zinc-blende GaAs (F-43m), interstitial Ti, charge +1, spin 3/2, about Td symmetry, nucleus: As with 4 Ga at 2.39 to 2.46 Å, 5.02 Å from the atom with the most spin, mean of 4 alike by DFT-HSE06 (remark: the isotropic part lacks core polarization; in a test radical the isotropic part was over 25% off the all-electron value) → smallest-magnitude principal value of the ⁷⁵As hyperfine tensor 8.17 MHz, arsenic-75 hyperfine tensor eigenvalue with the middle absolute value 10.2 MHz, largest-magnitude principal value of the ⁷⁵As hyperfine tensor 10.2 MHz
bare CoSi2(111), ending in a Si-Co-Si trilayer, ordered monolayer of the amine C6H7N (R-NH2 → RNH2*, R = phenyl), areal density 3.28 nm⁻², 2-molecule supercell by rev-vdW-DF2 (remark: this kind of calculation missed its lab check; such tilts were far too large; not every molecule is bonded to the surface) → avg. tail tilt vs. surface normal 53 degrees